We ran r²SCAN+D3(BJ)-ATM on In<sub>2</sub>BiSbS<sub>6</sub> in Pmn2<sub>1</sub>, #31 and found that its formation energy referenced to the Pnma phases of InSbS<sub>3</sub> and InBiS<sub>3</sub> is 2.625 meV/atom.
When In<sub>4</sub>BiSb<sub>3</sub>S<sub>12</sub> in Pm, #6 is calculated with r²SCAN+D3(BJ)-ATM, the formation energy referenced to the Pnma phases of InSbS<sub>3</sub> and InBiS<sub>3</sub> is 1.568 meV/atom.